DFT results

At the HSE06 on r2SCAN geometries level, a Zn atom (bonded to 4 O; 3.47 Å from the defect) at an O vacancy holding one H (charge -1; as H on metal; the missing O was bonded to 2 In and 1 Ga; nearest metals In at 1.9 Å, In at 2.1 Å, Ga at 2.9 Å, In at 3.1 Å and Ga at 3.2 Å) in amorphous oxide with a metal composition of In:Ga:Zn = 4:2:3 (remark: such values missed their lab check; a learned potential made the glass; it may ionize in a larger cell; metals trap two of the electrons, and in HSE06 such forms are almost never as stable as charge +1; includes a lasting rearrangement of the glass) shows a QCC C_Q for Zn-67 of -17.6 MHz.
At the LAK on r2SCAN geometries level, a Zn atom (neighbours O at 1.84, 1.93 and 1.95 Å; nearest metal In at 3.05 Å; 2.24 Å from the defect) at an O vacancy (charge +2; the missing O was bonded to 2 In, 1 Ga and 1 Zn; nearest metals Zn at 2.2 Å, In at 2.5 Å, In at 2.6 Å, Ga at 3.0 Å and Ga at 3.3 Å) in low-density amorphous InGaZnO4 (5.53 g/cm³) (remark: such values missed their lab check; a learned potential made the glass; includes a lasting rearrangement of the glass) shows a QCC C_Q for Zn-67 of 48.5 MHz and an EFG asymmetry parameter η of 0.57.
According to r2SCAN meta-GGA, a Zn atom (bonded to 4 O; 3.22 Å from the defect) at an O vacancy holding two H (charge +2; as one H on metal and a hydroxyl; the missing O was bonded to 1 In and 3 Zn; nearest metals Zn at 2.0 Å, Zn at 2.0 Å, In at 2.1 Å, Zn at 2.4 Å and Zn at 3.6 Å) in amorphous In-Ga-Zn oxide (In:Ga:Zn = 1:1:2) (remark: such values missed their lab check; a learned potential made the glass) has a QCC C_Q for Zn-67 of -18.5 MHz and an EFG asymmetry parameter η of 0.49.
At the LAK on r2SCAN geometries level, a Zn atom (bonded to 4 O; 2.45 Å from the defect) at interstitial H (charge -1; as a hydroxyl; nearest metals Zn at 2.4 Å, Zn at 2.5 Å, In at 2.5 Å, In at 2.9 Å and In at 3.3 Å) in amorphous In-Ga-Zn oxide (In:Ga:Zn = 5:1:3) (remark: such values missed their lab check; a learned potential made the glass; it may ionize in a larger cell; metals trap two of the electrons, and in HSE06 such forms are almost never as stable as charge +1; includes a lasting rearrangement of the glass) shows a QCC C_Q for Zn-67 of 18.4 MHz.
According to r2SCAN meta-GGA, a Zn atom (bonded to 4 O; 3.99 Å from the defect) at interstitial H (charge -1; as a hydroxyl; nearest metals Zn at 2.5 Å, Ga at 2.5 Å, In at 2.6 Å, Zn at 2.6 Å and Zn at 2.9 Å) in amorphous oxide with a metal composition of In:Ga:Zn = 1:3:6 (remark: such values missed their lab check; a learned potential made the glass; metals trap two of the electrons, and in HSE06 such forms are almost never as stable as charge +1; includes a lasting rearrangement of the glass) has a QCC C_Q for Zn-67 of -11.0 MHz and an EFG asymmetry parameter η of 0.84.
At the r2SCAN with semicore states level, a Zn atom (bonded to 5 O at 2.00 to 2.19 Å) in amorphous In-Zn oxide (In:Zn = 1:5) (defect-free, quenched sample 2) (remark: such values missed their lab check; a learned potential made the glass) shows a QCC C_Q for Zn-67 of -9.7 MHz.
According to HSE06 on r2SCAN geometries, a Zn atom (bonded to 3 O; to 4 O without the defect; 1.74 Å from the defect) at an O vacancy (charge 0; the missing O was bonded to 1 In and 3 Zn; nearest metals In at 1.3 Å, Zn at 1.7 Å, Zn at 2.4 Å, Zn at 2.6 Å and Zn at 3.5 Å) in amorphous oxide of In and Zn in the atomic ratio 1:2 (remark: such values missed their lab check; a learned potential made the glass) has a QCC C_Q for Zn-67 of -19.1 MHz.
At the LAK on r2SCAN geometries level, a Zn atom (bonded to 4 O; 2.47 Å from the defect) at interstitial H (charge -1; as a hydroxyl; nearest metals Zn at 2.4 Å, Zn at 2.5 Å, Zn at 2.8 Å, In at 2.9 Å and Ga at 2.9 Å) in amorphous oxide with a metal composition of In:Ga:Zn = 1:3:2 (remark: such values missed their lab check; a learned potential made the glass; metals trap two of the electrons, and in HSE06 such forms are almost never as stable as charge +1) shows a QCC C_Q for Zn-67 of -17.8 MHz.
At the HSE06 on r2SCAN geometries level, a Zn atom (bonded to 4 O at 1.90 to 2.08 Å) in amorphous oxide with a metal composition of In:Ga:Zn = 1:2:1 (non-defective cell, melt-quench realization 1) (remark: such values missed their lab check; a learned potential made the glass) shows a QCC C_Q for Zn-67 of -22.5 MHz.
At the LAK on r2SCAN geometries level, a Zn atom (bonded to 3 O; to 4 O without the defect; 2.53 Å from the defect) at an O vacancy (charge +2; the missing O was bonded to 1 Ga and 2 Zn; nearest metals Zn at 2.0 Å, Ga at 2.0 Å, Zn at 2.5 Å, Zn at 3.2 Å and Ga at 3.2 Å) in amorphous Ga-Zn oxide (Ga:Zn = 1:5) (remark: such values missed their lab check; a learned potential made the glass) shows a QCC C_Q for Zn-67 of 55.9 MHz.
According to HSE06 on r2SCAN geometries, a Zn atom (bonded to 4 O at 1.86 to 2.03 Å) in amorphous In-Ga-Zn oxide (In:Ga:Zn = 1:1:4) (defect-free, quenched sample 2) (remark: such values missed their lab check; a learned potential made the glass) has a QCC C_Q for Zn-67 of -23.4 MHz.
At the HSE06 on r2SCAN geometries level, a Zn atom (bonded to 5 O at 1.99 to 2.25 Å) in amorphous In-Ga-Zn oxide (In:Ga:Zn = 5:1:6) (defect-free, quenched sample 4) (remark: such values missed their lab check; a learned potential made the glass) shows a QCC C_Q for Zn-67 of -15.8 MHz.
According to HSE06 on r2SCAN geometries, a Zn atom (bonded to 4 O; 3.57 Å from the defect) at interstitial H (charge -1; as H on metal; nearest metals Zn at 1.6 Å, In at 2.0 Å, Zn at 2.8 Å, Zn at 3.5 Å and Zn at 3.6 Å) in amorphous oxide with a metal composition of In:Ga:Zn = 2:1:2 (remark: such values missed their lab check; a learned potential made the glass; usually not the lowest form at this charge) has a QCC C_Q for Zn-67 of -19.6 MHz.
According to r2SCAN meta-GGA, a Zn atom (bonded to 4 O; 3.43 Å from the defect) at an O vacancy holding two H (charge +2; as one H on metal and a hydroxyl; the missing O was bonded to 2 In, 1 Ga and 1 Zn; nearest metals Ga at 1.9 Å, Zn at 2.4 Å, In at 2.7 Å, In at 3.0 Å and In at 3.7 Å) in amorphous In-Ga-Zn oxide (In:Ga:Zn = 3:2:1) (remark: such values missed their lab check; a learned potential made the glass) has a QCC C_Q for Zn-67 of 33.6 MHz and an EFG asymmetry parameter η of 0.60.
At the HSE06 on r2SCAN geometries level, a Zn atom (bonded to 4 O; 3.48 Å from the defect) at interstitial H (charge -1; as H on metal; nearest metals Zn at 1.7 Å, Zn at 1.7 Å, In at 2.6 Å, Zn at 2.8 Å and Zn at 3.0 Å) in amorphous oxide of In and Zn in the atomic ratio 1:3 (remark: such values missed their lab check; a learned potential made the glass; usually not the lowest form at this charge; includes a lasting rearrangement of the glass) shows a QCC C_Q for Zn-67 of 14.9 MHz.
According to r2SCAN meta-GGA, a Zn atom (bonded to 4 O at 1.92 to 2.02 Å) in amorphous In-Ga-Zn oxide (In:Ga:Zn = 3:1:2) (defect-free, quenched sample 3) (remark: such values missed their lab check; a learned potential made the glass) has a QCC C_Q for Zn-67 of 19.6 MHz and an EFG asymmetry parameter η of 0.37.
At the LAK on r2SCAN geometries level, a Zn atom (bonded to 4 O at 1.91 to 2.09 Å) in amorphous oxide with a metal composition of In:Ga:Zn = 2:2:1 (non-defective cell, melt-quench realization 6) (remark: such values missed their lab check; a learned potential made the glass; the sign means little, as η is near 1) shows a QCC C_Q for Zn-67 of 20.3 MHz.
At the LAK on r2SCAN geometries level, a Zn atom (bonded to 4 O and 1 H; to 4 O without the defect; 1.85 Å from the defect) at an O vacancy holding two H (charge +2; as one H on metal and a hydroxyl; the missing O was bonded to 1 In, 1 Ga and 1 Zn; nearest metals Ga at 1.8 Å, Zn at 2.1 Å, In at 2.1 Å, Ga at 3.0 Å and Zn at 3.6 Å) in amorphous oxide with a metal composition of In:Ga:Zn = 2:1:1 (remark: such values missed their lab check; a learned potential made the glass; includes a lasting rearrangement of the glass) shows a QCC C_Q for Zn-67 of 37.5 MHz.
According to HSE06 on r2SCAN geometries, a Zn atom (bonded to 4 O; 3.54 Å from the defect) at interstitial H (charge -1; as H on metal; nearest metals Ga at 1.5 Å, Zn at 2.2 Å, Zn at 2.3 Å, Zn at 2.9 Å and Zn at 3.4 Å) in amorphous Ga-Zn oxide (Ga:Zn = 1:2) (remark: such values missed their lab check; a learned potential made the glass; usually not the lowest form at this charge) has a QCC C_Q for Zn-67 of 22.5 MHz.